Calculated properties

isolated Ge adatom on single-layer MoS2
functional: r2SCAN+rVV10
remark: functionals disagree on its spin
nearest-neighbour distance to S at the preferred adsorption site: 2.28 Å
adsorption height at the most stable site, measured from the clean surface's topmost atom: 2.28 Å
atoms-in-molecules (AIM) charge at the lowest-energy site: 0.32 e
abs(ms) of the adatom from Hirshfeld partitioning, lowest-energy adsorption site: 1.24 Bohr magnetons